{"formula": "Ti2Nb3Sn2", "sg": "C2/m", "xc": "r2SCAN meta-GGA", "calculated energy gap [eV]": 0.0}
{"formula": "KNaTcBr₆", "sg": "P-31c, no. 163", "xc": "HSE06 hybrid DFT", "calculated direct band gap [eV]": 2.92}
{"formula": "CaBiF6", "sg": "C2/m", "xc": "r2SCAN+rVV10", "remark": "elastically unstable", "density [g/cm3]": 4.82}
{"formula": "Mn2WGa", "sg": "Fm-3m", "xc": "r2SCAN meta-GGA", "Bader partial charge averaged over Mn sites [e]": 0.27, "Bader partial charge averaged over W sites [e]": -0.28, "Bader partial charge averaged over Ga sites [e]": -0.27}
{"formula": "Fr2MnF6", "sg": "Fm-3m", "xc": "r2SCAN+U", "effective density of states in the valence band at 300 K [per cm³]": 2.7e+20, "separation of the two highest valence bands in the VBM spin channel [eV]": 0.00, "energy distance to the opposite-spin VBM [eV]": 0.50}
{"formula": "TiW₂Mn", "sg": "F-43m, no. 216", "xc": "r2SCAN meta-GGA", "CIE 1976 lightness": 82, "CIE a*": 0.00, "yellowness (b*)": 6, "CIELAB chroma C*": 6}
{"formula": "BaIn2Br6", "sg": "R3", "xc": "r2SCAN+rVV10", "heat of formation [eV atom⁻¹]": -1.4}
{"formula": "C₁₆H₁₃NO₂", "sg": "P-1, no. 2", "xc": "r2SCAN+rVV10 shifted to the HSE06 gap", "principal index of refraction at λ = 589 nm with vibration direction 42° from c": 1.62, "index of refraction at 589 nm along a principal axis tilted 30° from b": 1.93, "589 nm refractive index along an indicatrix axis inclined at 7° to a": 1.95}
{"formula": "SrCrIrP2", "sg": "I-4m2", "xc": "r2SCAN meta-GGA", "magnitude of the Cr quadrupole coupling constant [MHz]": 7.68, "frequency of the uppermost Cr NQR line [MHz]": 3.84, "electric field gradient V_zz at P [×10²¹ V/m²]": 3.26, "P-site field-gradient asymmetry parameter": 0.63}
{"formula": "SrCa₂Ir", "sg": "Cmcm, no. 63", "xc": "r2SCAN meta-GGA", "modulus of rigidity [GPa]": 15.8, "E-modulus [GPa]": 39.8, "Poisson's ratio": 0.26, "density [g/cm3]": 4.80, "B [GPa]": 22.7, "A_U": 2.4}
{"formula": "Ta₃B₄", "sg": "Immm, no. 71", "xc": "r2SCAN meta-GGA", "spectral width of the hyperbolic regime [eV]": 0.00, "average interband contribution to Im(ε) in the 800–2500 nm range": 34}
{"formula": "MgPt₄Ga₂Al", "sg": "R-3m, no. 166", "xc": "r2SCAN meta-GGA", "C11 [GPa]": 271, "C12 [GPa]": 158, "C13 [GPa]": 110, "C33 [GPa]": 143, "C44 [GPa]": 38.8, "C14 [GPa]": -7.5}
{"formula": "Zr₂AlC", "sg": "R-3m, no. 166", "xc": "r2SCAN meta-GGA", "magnitude of the Al quadrupole coupling constant [MHz]": 20.0, "frequency of the uppermost Al NQR line [MHz]": 6.00, "electric field gradient V_zz at C [×10²¹ V/m²]": 0.06, "C-site field-gradient asymmetry parameter": 0.00}
{"formula": "marsturite (NaCaMn₃Si₅O₁₄(OH))", "xc": "r2SCAN+U", "net magnetization [μB/atom]": 0.0}
{"formula": "HfNbMo₁₄", "sg": "Cmmm, no. 65", "xc": "r2SCAN meta-GGA", "reflectivity at 450 nm [%]": 59, "reflectivity at 550 nm [%]": 60, "reflectivity at 633 nm [%]": 61, "reflectivity at 650 nm [%]": 61}
{"formula": "C₁₀H₇O₅W", "sg": "P-1, no. 2", "xc": "r2SCAN+rVV10", "conduction-band density-of-states effective mass [m₀]": 8.7, "effective density of states in the conduction band at 300 K [per cm³]": 6.4e+20, "E_CB2 − E_CB1 [eV]": 0.91, "hole mass [m₀]": 4.0, "effective hole mass for density of states calculations [m₀]": 6.9, "effective density of states in the valence band at 300 K [per cm³]": 4.5e+20}
{"formula": "YZr3Al8", "sg": "R3m", "xc": "r2SCAN meta-GGA", "Y 4d PDOS at E_F (states/eV/Y atom)": 0.74, "Zr 4d PDOS at E_F (states/eV/Zr atom)": 1.07, "Al 3p PDOS at E_F (states/eV/Al atom)": 0.052}
{"formula": "Sc₃Ni₂Al", "sg": "P4/mmm, no. 123", "xc": "r2SCAN meta-GGA", "electric field gradient V_zz at Al [×10²¹ V/m²]": -1.07, "Al-site field-gradient asymmetry parameter": 0.00, "magnitude of the Al quadrupole coupling constant [MHz]": 3.80, "frequency of the uppermost Al NQR line [MHz]": 1.14}
{"formula": "MgRh2O4", "sg": "Pnma", "xc": "HSE06 hybrid DFT", "calculated direct band gap [eV]": 3.14, "calculated energy gap including spin-orbit interaction [eV]": 3.00}
{"formula": "TbHoO₂(CN₂)", "sg": "P3m1, no. 156", "xc": "r2SCAN meta-GGA", "conduction-band effective mass [m₀]": 0.74}
{"formula": "Ca₂AgGa₂", "sg": "P4/mbm, no. 127", "xc": "r2SCAN meta-GGA", "real relative permittivity (n² − k²) at 633 nm": -13, "imaginary part of the dielectric function at 633 nm": 12}
{"formula": "YNi4Rh", "sg": "Cmmm", "xc": "r2SCAN meta-GGA", "remark": "metallic, and in good metals electrons carry most of the heat", "B/G ratio": 2.17, "longitudinal sound velocity v_L [km s⁻¹]": 5.63, "shear-wave speed c_s [km s⁻¹]": 3.01, "mean acoustic wave velocity [km s⁻¹]": 3.36, "θ_D [K]": 416, "minimum phonon thermal conductivity [W m-1 K-1]": 1.1}
{"formula": "NaBa₂Ni₃O₆", "sg": "C2/m, no. 12", "xc": "r2SCAN+U shifted to the HSE06 gap", "refractive index in the long-wavelength limit": 2.19, "electronic part of the relative permittivity (ε_el)": 4.81, "refractive index at 589 nm": 2.39, "Δn(λ → ∞)": 0.187, "birefringence value (Δn) at λ = 589 nm": 0.293, "E_onset (direct absorption, α = 1/μm) [eV]": 1.95}
{"formula": "CaMgIrGe2", "sg": "I-4m2", "xc": "r2SCAN meta-GGA", "Fermi-level DOS including spin-orbit effects [per eV per atom]": 0.60}
{"formula": "Ba₂SrAl₂Ge₂", "sg": "Immm, no. 71", "xc": "r2SCAN meta-GGA", "bulk modulus B [GPa]": 36}
{"formula": "Pd₂Au₃", "sg": "Cmcm, no. 63", "xc": "r2SCAN meta-GGA", "modulus of rigidity [GPa]": 39.5, "E-modulus [GPa]": 110, "Poisson's ratio": 0.39, "density [g/cm3]": 16.2, "B [GPa]": 163, "A_U": 0.88}
{"formula": "MgB₂O₄", "sg": "C2/c, no. 15", "xc": "HSE06 hybrid DFT", "calculated direct band gap [eV]": 8.99, "calculated energy gap including spin-orbit interaction [eV]": 8.75}
{"formula": "Mg14CoGa", "sg": "Amm2", "xc": "r2SCAN meta-GGA", "Co 3d PDOS at E_F (states/eV/Co atom)": 0.51, "Ga 4s PDOS at E_F (states/eV/Ga atom)": 0.082, "Ga 4p PDOS at E_F (states/eV/Ga atom)": 0.42}
{"formula": "Sc₈AsTe₄Se₃", "sg": "R-3m, no. 166", "xc": "r2SCAN meta-GGA", "3d-projected electron count per Sc site in the occupied bands": 2.0, "E_F-referenced center of mass of the occupied Sc 3d partial DOS [eV]": -2.89, "4s-projected electron count per As site in the occupied bands": 1.6, "E_F-referenced center of mass of the occupied As 4s partial DOS [eV]": -11.85, "4p-projected electron count per As site in the occupied bands": 4.1, "E_F-referenced center of mass of the occupied As 4p partial DOS [eV]": -3.73}
{"formula": "K₄AgBr₅", "sg": "I4, no. 79", "xc": "r2SCAN+rVV10", "heat of formation [eV atom⁻¹]": -1.6}
{"formula": "Ti₃NiC", "sg": "Cmcm, no. 63", "xc": "r2SCAN meta-GGA", "real relative permittivity (n² − k²) at 633 nm": -2.5, "imaginary part of the dielectric function at 633 nm": 17}
{"formula": "TaW₅Mo₂", "sg": "Pbam, no. 55", "xc": "r2SCAN meta-GGA", "calculated energy gap including spin-orbit interaction [eV]": 0.00}